Computed values

crystal	space group	theory	volumetric mass density [g cm⁻³]	cohesive energy (E_coh) [eV/atom]	density of states at the Fermi energy [per eV per atom]
Ti₂BN	Cmcm	r²SCAN	4.96	6.53	0.35